CeAgI6 (No. 2) / r2SCAN+rVV10 / magnetic moment: 0.00 μB per atom
TaW7 (No. 229) / r²SCAN / absorption of a small sphere in water (400 to 700 nm): 11 μm²/μm³ / absorption of a small sphere in water (700 to 1350 nm): 4.6 μm²/μm³